With r²SCAN, we obtain for CaGaF₆ (space group Fm3̄m, #225) a G-modulus of 15.0 GPa, a modulus of elasticity in tension of 41.7 GPa, a negative ratio of transverse to axial strain of 0.38, a density ρ of 2.65 g/cm³, an inverse volume compressibility of 60.4 GPa and a Ranganathan–Ostoja-Starzewski anisotropy index of 18. With r²SCAN, we obtain for La₂Pd₃ZnSi₄ (space group P4̄m2, #115) a G-modulus of 57.8 GPa, a modulus of elasticity in tension of 150 GPa, a negative ratio of transverse to axial strain of 0.29, a density ρ of 7.00 g/cm³, an inverse volume compressibility of 121 GPa and a Ranganathan–Ostoja-Starzewski anisotropy index of 0.34. Calculations on SrPdAu₄ (space group P6̄m2, #187) with r²SCAN yield a G-modulus of 37.3 GPa, a modulus of elasticity in tension of 101 GPa, a negative ratio of transverse to axial strain of 0.35, a density ρ of 13.1 g/cm³, an inverse volume compressibility of 109 GPa and a Ranganathan–Ostoja-Starzewski anisotropy index of 0.14. With r²SCAN, we obtain for DyIr2Si2 (space group P4/nmm) a G-modulus of 71.0 GPa, a modulus of elasticity in tension of 190 GPa, a negative ratio of transverse to axial strain of 0.34, a density ρ of 12.1 g/cm³, an inverse volume compressibility of 196 GPa and a Ranganathan–Ostoja-Starzewski anisotropy index of 0.02. Calculations on Sc₂MnSi₂ (space group P4/mbm, #127) with r²SCAN yield a G-modulus of 81.1 GPa, a modulus of elasticity in tension of 190 GPa, a negative ratio of transverse to axial strain of 0.17, a density ρ of 3.89 g/cm³, an inverse volume compressibility of 96.3 GPa and a Ranganathan–Ostoja-Starzewski anisotropy index of 0.38. With r²SCAN, we obtain for CaPd3In2 (space group P63/mmc) a G-modulus of 36.4 GPa, a modulus of elasticity in tension of 96.4 GPa, a negative ratio of transverse to axial strain of 0.32, a density ρ of 8.42 g/cm³, an inverse volume compressibility of 87.4 GPa and a Ranganathan–Ostoja-Starzewski anisotropy index of 0.17. Calculations on LaBiO3 (space group R3c) with r²SCAN yield a G-modulus of 18.3 GPa, a modulus of elasticity in tension of 48.5 GPa, a negative ratio of transverse to axial strain of 0.32, a density ρ of 7.68 g/cm³, an inverse volume compressibility of 39.3 GPa and a Ranganathan–Ostoja-Starzewski anisotropy index of 1.4. Calculations on Mg₄IrZn (space group I4/mcm, #140) with r²SCAN yield a G-modulus of 23.5 GPa, a modulus of elasticity in tension of 63.0 GPa, a negative ratio of transverse to axial strain of 0.34, a density ρ of 5.14 g/cm³, an inverse volume compressibility of 65.0 GPa and a Ranganathan–Ostoja-Starzewski anisotropy index of 3.1. With r²SCAN, we obtain for FeNi₂Cu (space group I4/mmm, #139) a G-modulus of 83.2 GPa, a modulus of elasticity in tension of 219 GPa, a negative ratio of transverse to axial strain of 0.31, a density ρ of 8.89 g/cm³, an inverse volume compressibility of 196 GPa and a Ranganathan–Ostoja-Starzewski anisotropy index of 2.0. Calculations on Ti2TaPt (space group Ama2) with r²SCAN yield a G-modulus of 95.2 GPa, a modulus of elasticity in tension of 245 GPa, a negative ratio of transverse to axial strain of 0.29, a density ρ of 12.1 g/cm³, an inverse volume compressibility of 194 GPa and a Ranganathan–Ostoja-Starzewski anisotropy index of 0.24. With r²SCAN, we obtain for Sc₈FeGa₂ (space group C2/m, #12) a G-modulus of 33.1 GPa, a modulus of elasticity in tension of 85.3 GPa, a negative ratio of transverse to axial strain of 0.29, a density ρ of 4.05 g/cm³, an inverse volume compressibility of 66.9 GPa and a Ranganathan–Ostoja-Starzewski anisotropy index of 0.43. Calculations on Sc₄Rh₃Ag (space group P4/mmm, #123) with r²SCAN yield a G-modulus of 51.5 GPa, a modulus of elasticity in tension of 136 GPa, a negative ratio of transverse to axial strain of 0.32, a density ρ of 7.11 g/cm³, an inverse volume compressibility of 125 GPa and a Ranganathan–Ostoja-Starzewski anisotropy index of 0.08. Calculations on NbVW6 (space group Cmmm) with r²SCAN yield a G-modulus of 128 GPa, a modulus of elasticity in tension of 334 GPa, a negative ratio of transverse to axial strain of 0.31, a density ρ of 16.4 g/cm³, an inverse volume compressibility of 286 GPa and a Ranganathan–Ostoja-Starzewski anisotropy index of 0.11. With r²SCAN, we obtain for CaPtSb (space group Pnma) a G-modulus of 40.2 GPa, a modulus of elasticity in tension of 105 GPa, a negative ratio of transverse to axial strain of 0.31, a density ρ of 8.85 g/cm³, an inverse volume compressibility of 88.8 GPa and a Ranganathan–Ostoja-Starzewski anisotropy index of 0.28. With r²SCAN, we obtain for LaScPd₆ (space group P4/mmm, #123) a G-modulus of 52.7 GPa, a modulus of elasticity in tension of 140 GPa, a negative ratio of transverse to axial strain of 0.33, a density ρ of 9.98 g/cm³, an inverse volume compressibility of 135 GPa and a Ranganathan–Ostoja-Starzewski anisotropy index of 0.13. With r²SCAN, we obtain for Y2In3Ga3 (space group Pmmm) a G-modulus of 33.1 GPa, a modulus of elasticity in tension of 85.2 GPa, a negative ratio of transverse to axial strain of 0.29, a density ρ of 6.94 g/cm³, an inverse volume compressibility of 66.4 GPa and a Ranganathan–Ostoja-Starzewski anisotropy index of 0.04. With r²SCAN, we obtain for CaWN₃ (space group C2/m, #12) a G-modulus of 43.3 GPa, a modulus of elasticity in tension of 116 GPa, a negative ratio of transverse to axial strain of 0.34, a density ρ of 6.10 g/cm³, an inverse volume compressibility of 124 GPa and a Ranganathan–Ostoja-Starzewski anisotropy index of 0.98. With r²SCAN, we obtain for Sr₂MgIn (space group Cmcm, #63) a G-modulus of 17.4 GPa, a modulus of elasticity in tension of 43.1 GPa, a negative ratio of transverse to axial strain of 0.24, a density ρ of 3.75 g/cm³, an inverse volume compressibility of 27.2 GPa and a Ranganathan–Ostoja-Starzewski anisotropy index of 0.95. With r²SCAN, we obtain for Y₅Zn₄Ga (space group P4/mmm, #123) a G-modulus of 40.8 GPa, a modulus of elasticity in tension of 102 GPa, a negative ratio of transverse to axial strain of 0.25, a density ρ of 5.68 g/cm³, an inverse volume compressibility of 66.7 GPa and a Ranganathan–Ostoja-Starzewski anisotropy index of 0.50. With r²SCAN, we obtain for MnSi₂ (space group I4/mmm, #139) a G-modulus of 140 GPa, a modulus of elasticity in tension of 331 GPa, a negative ratio of transverse to axial strain of 0.18, a density ρ of 5.29 g/cm³, an inverse volume compressibility of 172 GPa and a Ranganathan–Ostoja-Starzewski anisotropy index of 0.93. As measured, MnSi2 (tetragonal) has a density of 5.24 g/cm³. With r²SCAN+rVV10, we obtain for Cs₂PaBr₂Cl₄ (space group C2/m, #12) a G-modulus of 8.2 GPa, a modulus of elasticity in tension of 21.1 GPa, a negative ratio of transverse to axial strain of 0.29, a density ρ of 4.36 g/cm³, an inverse volume compressibility of 17.0 GPa and a Ranganathan–Ostoja-Starzewski anisotropy index of 0.29. With r²SCAN, we obtain for Ca₂MgGaN (space group P4/mmm, #123) a G-modulus of 43.4 GPa, a modulus of elasticity in tension of 105 GPa, a negative ratio of transverse to axial strain of 0.21, a density ρ of 3.08 g/cm³, an inverse volume compressibility of 60.2 GPa and a Ranganathan–Ostoja-Starzewski anisotropy index of 0.29. With r²SCAN, we obtain for TiTaSi₂P₂ (space group P4mm, #99) a G-modulus of 89.7 GPa, a modulus of elasticity in tension of 227 GPa, a negative ratio of transverse to axial strain of 0.27, a density ρ of 6.45 g/cm³, an inverse volume compressibility of 163 GPa and a Ranganathan–Ostoja-Starzewski anisotropy index of 1.7. With r²SCAN, we obtain for NbPtCuZn (space group F-43m) a G-modulus of 30.3 GPa, a modulus of elasticity in tension of 86.5 GPa, a negative ratio of transverse to axial strain of 0.43, a density ρ of 11.8 g/cm³, an inverse volume compressibility of 194 GPa and a Ranganathan–Ostoja-Starzewski anisotropy index of 26.